HO2⁻-driven oxidation in aqueous medium of the Si–Ge bond in a cluster mimicking SiGe beneath a native oxide film (Si(OSiH3)3-GeH3), stepwise oxidative pathway, 1 M etchant, 3 added explicit waters
functional: LC-ωPBE-D3(BJ)/SMD//B3LYP-D4
remark: this method missed its lab check; the change with temperature is unreliable; ωB97M-V's barriers for Ge and SiGe are far above those from measured etch rates
base-10 logarithm of the per-bond Eyring rate in s⁻¹ at 80 °C and an etchant concentration of 1 mol L⁻¹: 2.3

the aqueous cleavage of the In-O bond of In(OH)2(H2O)-OIn(OH)2(H2O) (a cluster model of In2O3) by HCl, 3 further explicit waters, etchant at 1 mol/L, its parts already together, a path on which the metal first binds the new group
functional: r2SCAN-D4/SMD//B3LYP-D4
remark: this method missed its lab check; the change with temperature is unreliable; the metal has fewer neighbors than in many solids, so may react far more easily than its film; the metal may hold too few waters; ωB97M-V's barriers on metals are below measured ones; forms with a further bridge, which can be much lower, were left out
log10(k_Eyring/s⁻¹) per bond at 80 °C with 1 mol/L pre-associated etchant: 8.2

HF2⁻-induced splitting of Al(OH)F(H2O)-OAl(OH)2(H2O) (Al2O3 model cluster) at its Al–O bond under aqueous conditions, microsolvated by 3 extra waters, 1 mol/L etchant, metal binds the entering ligand first
functional: r2SCAN-D4/SMD//B3LYP-D4
remark: this method missed its lab check; the change with temperature is unreliable; the metal has fewer neighbors than in many solids, so may react far more easily than its film; the metal may hold too few waters; ωB97M-V's barriers on metals are below measured ones; forms with a further bridge, which can be much lower, were left out
base-10 logarithm of the per-bond Eyring rate in s⁻¹ at 80 °C and an etchant concentration of 1 mol L⁻¹: 7.4

aqueous wet-etch step in which water, with help from H3PO4, breaks the Si-O bond of the low-k OSG model Si(CH3)(OH)2-OSiH3, 3 additional explicit water molecules, 1 M etchant, associative mechanism
functional: ωB97M-V/C-PCM//B3LYP-D4
remark: this method missed its lab check; the change with temperature is unreliable
base-10 logarithm of the per-bond Eyring rate in s⁻¹ at 80 °C and an etchant concentration of 1 mol L⁻¹: -3.6
base-10 logarithm of the per-bond Eyring rate in s⁻¹ at 160 °C and an etchant concentration of 1 mol L⁻¹: -2.3

the aqueous cleavage of the In-P bond of InCl2(H2O)-PH2 (a cluster model of InP) by HBr, 3 further explicit waters, etchant at 1 mol/L, its parts already together, a path on which the metal first binds the new group
functional: LC-ωPBE-D3(BJ)/SMD//B3LYP-D4
remark: this method missed its lab check; the change with temperature is unreliable; the metal has fewer neighbors than in many solids, so may react far more easily than its film; the metal may hold too few waters; ωB97M-V's barriers on metals are below measured ones
log10(k_Eyring/s⁻¹) per bond at 80 °C with 1 mol/L pre-associated etchant: 7.3

the aqueous cleavage of the Zr-N bond of Zr(OH)3-NHZr(OH)3 (a cluster model of the oxidised surface of a nitride of Zr) by HF, 3 further explicit waters, etchant at 1 mol/L, a path on which the metal first binds the new group
functional: ωB97M-V/C-PCM//B3LYP-D4
remark: this method missed its lab check; the change with temperature is unreliable; rough, as its top isn't a saddle; the metal has fewer neighbors than in many solids, so may react far more easily than its film; the metal may hold too few waters; ωB97M-V's barriers on metals are below measured ones; forms with a further bridge, which can be much lower, were left out
base-10 logarithm of the per-bond Eyring rate in s⁻¹ at 80 °C and an etchant concentration of 1 mol L⁻¹: 4.1

Si(OH)3-OB(OH)2 + F⁻ reaction in water (Si-O cleavage, borosilicate glass cluster model), 3 additional explicit water molecules, 1 M etchant, associative mechanism
functional: r2SCAN-D4/SMD//B3LYP-D4
remark: this method missed its lab check; the change with temperature is unreliable
base-10 logarithm of the per-bond Eyring rate in s⁻¹ at 80 °C and an etchant concentration of 1 mol L⁻¹: 5.6

the aqueous oxidation of the Si-Si bond of SiHF-Si on an edge of a ten-atom cage cut from silicon and capped with H, as on a (100) face (a cluster model of silicon) by HO2⁻, 3 further explicit waters, etchant at 1 mol/L, multistep oxidation
functional: ωB97M-V/C-PCM//B3LYP-D4
remark: this method missed its lab check; the change with temperature is unreliable
base-10 logarithm of the per-bond Eyring rate in s⁻¹ at 80 °C and an etchant concentration of 1 mol L⁻¹: 7.5

the aqueous cleavage of the Ge-Si bond of Ge(SiH3)(OH)2-SiH3 (a cluster model of SiGe) by HF2⁻, no further explicit waters, etchant at 1 mol/L, associative path
functional: PBE0-D3(BJ)/SMD//B3LYP-D4
remark: this method missed its lab check; the change with temperature is unreliable; with so few waters the separated reactants lie too high, so the etchant seems too reactive; ωB97M-V's barriers for Ge and SiGe are far above those from measured etch rates
base-10 logarithm of the per-bond Eyring rate in s⁻¹ at 80 °C and an etchant concentration of 1 mol L⁻¹: -5.9

aqueous cleavage of the Si-O bond of Si(OSi(OH)3)2(OH)-OSi(OH)3 (a cluster model of SiO2) by water, model with 3 extra explicit waters, reacting associatively in pure water
functional: LC-ωPBE-D3(BJ)/SMD//B3LYP-D4
remark: this method missed its lab check; the change with temperature is unreliable
log10 k (Eyring, per bond, k in s⁻¹, 80 °C, pure water): -0.9
log10 k (Eyring, per bond, k in s⁻¹, 160 °C, pure water): -0.4

the aqueous cleavage of the Ge-Ge bond of GeH(OH)2-GeH3 (a cluster model of germanium) by OH⁻, 3 further explicit waters, etchant at 1 mol/L, associative path
functional: r2SCAN-D4/SMD//B3LYP-D4
remark: this method missed its lab check; the change with temperature is unreliable; ωB97M-V's barriers for Ge and SiGe are far above those from measured etch rates
base-10 logarithm of the per-bond Eyring rate in s⁻¹ at 80 °C and an etchant concentration of 1 mol L⁻¹: 2.1

H3PO4-assisted Si-O hydrolysis step in aqueous etching of SiO2 (modeled by the Si(OSiH3)2F-OSiH3 cluster), 3 additional explicit water molecules, 1 M etchant, associative mechanism
functional: r2SCAN-D4/SMD//B3LYP-D4
remark: this method missed its lab check; the change with temperature is unreliable
base-10 logarithm of the per-bond Eyring rate in s⁻¹ at 80 °C and an etchant concentration of 1 mol L⁻¹: 2.3
base-10 logarithm of the per-bond Eyring rate in s⁻¹ at 160 °C and an etchant concentration of 1 mol L⁻¹: 2.2

the aqueous cleavage of the Si-N bond of SiH(OH)2-NHSiH3 (a cluster model of silicon nitride) by water, 3 further explicit waters, in pure water, direct path with no adduct
functional: LC-ωPBE-D3(BJ)/SMD//B3LYP-D4
remark: this method missed its lab check; the change with temperature is unreliable; ωB97M-V's Si-N barriers are far below those from measured etch rates
log10 k (Eyring, per bond, k in s⁻¹, 80 °C, pure water): -0.6
log10 k (Eyring, per bond, k in s⁻¹, 160 °C, pure water): 0.5

the aqueous cleavage of the Si-C bond of Si(OH)3-C≡CH (a cluster model of a low-k film, as made or after a plasma) by HF, 3 further explicit waters, etchant at 1 mol/L, associative path
functional: ωB97M-V/C-PCM//B3LYP-D4
remark: this method missed its lab check; the change with temperature is unreliable
base-10 logarithm of the per-bond Eyring rate in s⁻¹ at 80 °C and an etchant concentration of 1 mol L⁻¹: -2.7

the aqueous cleavage of the Si-O bond of SiH2(OSiH3)-OSiH3 (a cluster model of hydrogen silsesquioxane) by water, 3 further explicit waters, in pure water, associative path
functional: ωB97M-V/C-PCM//B3LYP-D4
remark: this method missed its lab check; the change with temperature is unreliable
log10 k (Eyring, per bond, k in s⁻¹, 80 °C, pure water): -0.8
log10 k (Eyring, per bond, k in s⁻¹, 160 °C, pure water): 0.1

wet-etch reaction in which aqueous F⁻ breaks the Ge-H bond of a Ge(SiH3)3-H cluster modeling SiGe, 3 more waters included explicitly, 1 mol dm⁻³ etchant, proceeds directly with no adduct
functional: PBE0-D3(BJ)/SMD//B3LYP-D4
remark: this method missed its lab check; the change with temperature is unreliable; a lower path may exist; ωB97M-V's barriers for Ge and SiGe are far above those from measured etch rates
base-10 logarithm of the per-bond Eyring rate in s⁻¹ at 80 °C and an etchant concentration of 1 mol L⁻¹: -16.1